crystal, space group, system, functional, remark, result
AsLi₂NPb, P4/mmm, "(001) biaxial strain, ε∥ = +1%, ε⊥ = 0", optB88-vdW, -, DOS within ~0.2 eV of EF 0.673 states/eV per atom; energy difference ΔE with respect to the unstrained lattice 1.639 meV per atom; average in-plane stress (tensile positive) 1.455 GPa
NaSr2Ta3O10, P4/mmm, -, DFT-r2SCAN, -, formation enthalpy -3.11 eV/atom
Cd₄SeTe₃, R3m, -, DFT-PBE, -, cell volume per atom 34.8 Å3/atom
Al₂GaIn₃Sb₆, Cm, "biaxial ε∥ = +0.8%, (100) plane", HSE06@PBE, -, calculated smallest valence-to-conduction band gap at the same k-point 0.570 eV
GeO₈Ti₃, C2/m, -, DFT-r2SCAN, -, effective mass of electrons 0.84 mₑ
RhCo, R-3m, -0.8% uniaxial strain along [0001], MACE-MPA-0 (machine-learned potential), -, cell volume per atom 12.9 Å3/atom
AsIn₂P, P3m1, "biaxial ε∥ = +1%, (0001) plane", HSEsol, -, calculated smallest valence-to-conduction band gap at the same k-point 0.599 eV
AuIn₃, I4/mmm, -, PW91, doubtful: it includes the strain energy of another functional's geometry, formation enthalpy 0.00 eV/atom
As₂Ba₂O₂Zn₃, I4/mmm, "biaxial ε∥ = +3%, (100) plane", PBEsol+D3, -, cell volume per atom 19.0 Å3/atom
Cd₄S₄SeSn, I4̄m2, -, PBE+D3+SOC, doubtful: it includes the strain energy of another functional's geometry, formation enthalpy -0.58 eV/atom
scheelite-type O₄SrW, -, under 8 GPa, DFT-PBE, -, cell volume per atom 13.8 Å3/atom
NbO₆Pb₂Sb, Pmm2, cell parameters taken from Pb₂SbVO₆, DFT-PBEsol, "doubtful: a control may not isolate what it is meant to, or may not be quite as described", calculated band-gap energy 1.07 eV